{"formula": "Al5InTe3Se3", "case": "sheet, +1% biaxial strain in its plane", "xc": "DFT (LDA)", "remark": "doubtful", "electron affinity (EA) [eV]": 3.84}
{"formula": "ordered Ta0.5Nb0.5SeSI2", "case": "atomically thin sheet", "xc": "DFT (LDA)", "electron affinity (EA) [eV]": 3.95}
{"formula": "BiAs3Se3Te3", "case": "atomically thin sheet, with the lattice vectors of BiSb3Se3Te3", "xc": "rSCAN", "remark": "doubtful", "electron affinity (EA) [eV]": 5.05}
{"formula": "ordered W0.5Mo0.5Se1.5Te0.5", "case": "atomically thin sheet", "xc": "RPBE", "remark": "doubtful", "electron affinity (EA) [eV]": 3.86}
{"formula": "BiLiBr4", "case": "atomically thin sheet", "xc": "DFT-HSE06", "electron affinity (EA) [eV]": 4.26}
{"formula": "NiO2", "case": "atomically thin sheet, in-plane strain: -1.5%, biaxial", "xc": "DFT-PBEsol", "electron affinity (EA) [eV]": 6.76}
{"formula": "Bi3SbTe6", "case": "atomically thin sheet", "xc": "rev-vdW-DF2", "remark": "doubtful", "electron affinity (EA) [eV]": 4.59}
{"formula": "Mo2SSe3", "case": "sheet, +3.2% uniaxial strain along a shortest lattice vector", "xc": "DFT-PBE", "remark": "doubtful", "electron affinity (EA) [eV]": 4.00}